Simulation summary

C12H9NOS2 in P21/c, at 1 GPa by HSE06+D3 -> distance from N to its farthest first-shell neighbor 1.438 Å, relative volume change -7.322 %
C2H6N10S2 in P-1, at 4.5 GPa by r2SCAN+D3(BJ) -> distance from N to its farthest first-shell neighbor 1.355 Å, relative volume change -13.55 %
Ga2BN3 in Imm2, at 10 GPa by r²SCAN -> distance from N to its farthest first-shell neighbor 1.918 Å, relative volume change -3.856 %
monoclinic C₄H₁₂Br₄CuN₂ in C2/c, no. 15, 6 GPa by HSE06+D3 -> distance from N to its farthest first-shell neighbor 1.031 Å, relative volume change -20.87 %
C10H3Br2Cl2IN2 in P1, at 2 GPa by r2SCAN+D3(BJ) -> distance from N to its farthest first-shell neighbor 1.335 Å, relative volume change -12.60 %
orthorhombic Al₂InSc₃N₆ in Amm2, no. 38, [010] axis strained uniaxially by -2.4% by HSE06 -> distance from N to its farthest first-shell neighbor 2.376 Å, avg. transverse strain εT 0.665 %
orthorhombic CBrN in Pmmn, no. 59, (010) plane strained biaxially by +1.6% by HSE06+D3 -> distance from N to its farthest first-shell neighbor 1.157 Å, out-of-plane strain ε⊥ for the (010) orientation -1.645 %
monoclinic AlGaY₂N₄ in C2/m, no. 12, [010] axis strained uniaxially by +0.5% by HSE06 -> distance from N to its farthest first-shell neighbor 2.352 Å, avg. transverse strain εT -0.180 %